First-principles data

Compound; Space group; Case; Theory; Result
orthorhombic Hf1 In1 Ti2; Cmmm; -; DFT-PBEsol; "DOS within ~0.4 eV of EF 1.234 states/eV per atom; highest zone-center phonon frequency of the computed cell 242.7 cm-1"
orthorhombic B4 Nb1 Zr1; Pmma; (2,2) superlattice; DFT-HSE06; DOS within ~0.4 eV of EF 0.233 states/eV per atom
orthorhombic ordered Hf₀.₂₅Zr₀.₇₅Au₂; Immm; -; DFT-PBEsol; "DOS within ~0.4 eV of EF 0.491 states/eV per atom; Hill-averaged shear modulus GH 40.50 GPa; VRH-averaged elastic modulus E 112.5 GPa; Poisson's ratio (Hill) 0.390; vL (polycrystal) 3.810 km s⁻¹; transverse sound velocity vt of the polycrystalline aggregate 1.620 km s⁻¹"
cubic Ge3 Ru4 Zr1; Im-3m; -; r²SCAN+D3(BJ); "DOS within ~0.4 eV of EF 0.290 states/eV per atom; mixing energy relative to RuGe and RuZr in the Pm-3m structure -46.34 meV atom⁻¹"